Calculated properties

We ran PET-OMat-S (machine-learned potential) on Pb2Sn2HgS5 in Cm (remark: without LO-TO splitting) and found that its highest-frequency Γ mode without LO–TO splitting is 324 cm⁻¹.

When Ti3Mo5 in Imm2, #44 is calculated with PET-OMAD-S (machine-learned potential) (remark: without LO-TO splitting), the highest-frequency Γ mode without LO–TO splitting is 284 cm⁻¹.

When Ag2UF6 in P-62m is calculated with PBEsol+U (remark: without LO-TO splitting), the highest-frequency Γ mode without LO–TO splitting is 458 cm⁻¹.

When NiAgIr3 in Cm, #8 is calculated with MACE-MPA-0 (machine-learned potential) (remark: without LO-TO splitting), the highest-frequency Γ mode without LO–TO splitting is 195 cm⁻¹.

When Ca2MoO5 in I4mm, #107 is calculated with MACE-MPA-0+D3(BJ) (machine-learned potential) (remark: without LO-TO splitting), the highest-frequency Γ mode without LO–TO splitting is 851 cm⁻¹.

When Sc2In2N3F3 in C2 is calculated with PET-MAD-S 1.6+D3(BJ) (machine-learned potential) (remark: without LO-TO splitting), the highest-frequency Γ mode without LO–TO splitting is 675 cm⁻¹.

We ran PET-OMat-S (machine-learned potential) on TaW2Mo3Co7 in R3m (remark: without LO-TO splitting) and found that its highest-frequency Γ mode without LO–TO splitting is 366 cm⁻¹.

When Ta2Mo5 in C2/m, #12 is calculated with EAM (force field) (remark: without LO-TO splitting), the highest-frequency Γ mode without LO–TO splitting is 247 cm⁻¹.

When C10H8ClNO2S in P-1, #2 is calculated with SevenNet-0+D3(BJ) (machine-learned potential) (remark: without LO-TO splitting), the highest-frequency Γ mode without LO–TO splitting is 3279 cm⁻¹.

When Fe2NiPt in P4/mmm is calculated with SevenNet-0 (machine-learned potential) (remark: without LO-TO splitting), the highest-frequency Γ mode without LO–TO splitting is 211 cm⁻¹.

We ran GGA-PBEsol on Rb5AuO2Se in P4/mmm (remark: without LO-TO splitting) and found that its highest-frequency Γ mode without LO–TO splitting is 597 cm⁻¹.

We ran SG4 on Au2In2S3Te in C2, #5 (remark: without LO-TO splitting) and found that its highest-frequency Γ mode without LO–TO splitting is 334 cm⁻¹.

When SnBiAs2 in R3m is calculated with rVV10 (remark: without LO-TO splitting), the highest-frequency Γ mode without LO–TO splitting is 171 cm⁻¹.

When Sn4Zn4Se7Te in P3m1 is calculated with PET-OMat-S (machine-learned potential) (remark: without LO-TO splitting), the highest-frequency Γ mode without LO–TO splitting is 209 cm⁻¹.

When MgLaAgSn2 in I-4m2, #119 is calculated with PET-MAD-S 1.6 (machine-learned potential) (remark: without LO-TO splitting), the highest-frequency Γ mode without LO–TO splitting is 244 cm⁻¹.

When RbPbRhF6 in F-43m, #216 is calculated with DFT-LDA (remark: without LO-TO splitting), the highest-frequency Γ mode without LO–TO splitting is 574 cm⁻¹.